Simulation summary

Compound	Symmetry	System	Functional	Remark	Result
BiSc3S6	P21/m	-	r²SCAN	-	static dielectric constant 44.0
Ag2CuPS4	I-4	-	r2SCAN + SOC	-	undoped conductivity over relaxation time (900 K) 0.0011 ×10¹⁸ per Ω m s
YInSe2	R3m	-	r2SCAN+rVV10	-	mean on site force constant (Y) 118 N/m; mean on site force constant (In) 18 N/m; mean on site force constant (Se) 79 N/m
Bi2OSe2	Ibam	-	r2SCAN+rVV10	-	theoretical least direct gap 1.30 eV; theoretical band gap with spin-orbit coupling 0.76 eV
BaMnSi2S6	C2/c	-	r²SCAN	without LO-TO splitting	highest zone-center phonon 586 cm⁻¹
W3MoS8	P-6m2	-	r2SCAN+rVV10 and r2SCAN	-	elastic constant (C11) 250 GPa; elastic constant (C12) 59.9 GPa; elastic constant (C13) 10.1 GPa; elastic constant (C33) 49.0 GPa; elastic constant (C44) 15.8 GPa
MnCrTi(PO4)3	R3c	-	r2SCAN+U	-	rms displacement along one axis at 0 K (Mn) 0.049 Å; rms displacement along one axis at 0 K (Cr) 0.036 Å; rms displacement along one axis at 0 K (Ti) 0.038 Å; rms displacement along one axis at 0 K (P) 0.038 Å; rms displacement along one axis at 0 K (O) 0.059 Å
AcHS	P63/mmc	-	r²SCAN	-	isochoric specific heat at 298 K 0.207 J/(g K)
calcite-type ScBO3	-	hole transport	r2SCAN + SOC	-	highest power factor over relaxation time (300 K) 34 ×10¹⁰ W/(m K² s); highest power factor over relaxation time (600 K) 49 ×10¹⁰ W/(m K² s); highest power factor over relaxation time (900 K) 53 ×10¹⁰ W/(m K² s)
δ-Ni2Al3	P-3m1	-	r²SCAN	-	superconducting temperature at other mu star (0.10) 0.00 K; superconducting temperature at other mu star (0.16) 0.00 K
Sr2MnSbO6	I4/m	-	r2SCAN+U	-	nearest neighbours (Mn–O) 1.93 Å; nearest neighbours (Sb–O) 1.96 Å; nearest neighbours (Sr–O) 2.62 Å
CaB6	Pm-3m	-	r²SCAN	-	vibrational free energy (50 K) 116 meV/atom; vibrational free energy (100 K) 115 meV/atom; vibrational free energy (200 K) 110 meV/atom; vibrational free energy (298 K) 101 meV/atom; vibrational free energy (600 K) 46 meV/atom; vibrational free energy (1000 K) -74 meV/atom
MnN2F4	C2/m	-	r2SCAN+U+rVV10 and HSE06	-	strongest infrared line 370 cm-1; strongest infrared line's intensity 879 km/mol; total infrared intensity 1601 km/mol; highest polar longitudinal frequency 834 cm-1
Ta2O5	Cmcm	at T = 600 K	r²SCAN	-	frequency below which heat is carried (50%) 60 cm-1; frequency below which heat is carried (90%) 350 cm-1
Hf3Se2	I4/mmm	-	r²SCAN	-	electron phonon coupling lambda 0.28; three lowest branches share of lambda 55 %; superconducting temperature 0.00 K; superconducting temperature anisotropic 0.00 K; Sommerfeld coefficient with phonon enhancement 4.4 mJ/(K² mol of formula units); states of both spins at Fermi level 0.29 per eV per atom
Ag2ZnSiS4	Pc	at 300 K	r²SCAN	-	median free path (heat carriers) 16 nm; median speed (heat carriers) 1.7 km/s; median lifetime (heat carriers) 10 ps
ZnIn3AsTe4	P1	-	r²SCAN	-	refractive indices for light polarised (at θ = 7° from z and φ = 163° from x) 3.049; refractive indices for light polarised (at θ = 83° from z and φ = −25° from x) 3.065; refractive indices for light polarised (at θ = 89° from z and φ = 65° from x) 3.079
Sr4Bi2O	I4mm	-	r2SCAN+rVV10 and r2SCAN	signs depend on the cell's orientation	piezoelectric stress coefficient (e15) 0.01 C/m²; piezoelectric stress coefficient (e31) -0.16 C/m²; piezoelectric stress coefficient (e33) 2.28 C/m²
Pd5TlP	P4/mmm	-	PBEsol + SOC	-	electron phonon coupling lambda 0.12; three lowest branches share of lambda 32 %; superconducting temperature 0.00 K; superconducting temperature anisotropic 0.00 K; Sommerfeld coefficient with phonon enhancement 2.6 mJ/(K² mol of formula units); states of both spins at Fermi level 0.14 per eV per atom
Mg6CdZnO8	P4/mmm	hole transport	HSE06 + SOC	-	Seebeck coefficient at 300 K (doping 1e+18 per cm³) 511 μV/K; Seebeck coefficient at 300 K (doping 1e+19 per cm³) 313 μV/K; Seebeck coefficient at 300 K (doping 1e+20 per cm³) 119 μV/K; Seebeck coefficient at 300 K (doping 1e+21 per cm³) 13 μV/K
RbYO2	R-3m	-	HSE	-	electronic permittivity 3.30; refractive index 1.82; birefringence 0.082; reflectance below the gap 0.084; electronic polarisability 7.09 Å³ per formula unit
AgP3O8	C2/m	-	r²SCAN	has imaginary modes	static dielectric constant 8.7
CaCl2-type CaBr2	Pnnm	-	r2SCAN+rVV10	-	rms displacement at 298 K (Ca, a) 0.145 Å; rms displacement at 298 K (Ca, b) 0.140 Å; rms displacement at 298 K (Ca, c) 0.127 Å; rms displacement at 298 K (Br, a) 0.167 Å; rms displacement at 298 K (Br, b) 0.165 Å; rms displacement at 298 K (Br, c) 0.146 Å
TeS2	C2	at 300 K	r2SCAN+rVV10	-	lattice thermal conductivity 2.4 W/(m K); isotopically pure lattice thermal conductivity 2.4 W/(m K); lattice thermal conductivity in 100 nm grains 1.8 W/(m K); lattice thermal diffusivity 1.7 mm²/s; isochoric heat capacity 1.42 MJ/(m³ K); heat capacity weighted anharmonic linewidth percent of frequency 2.9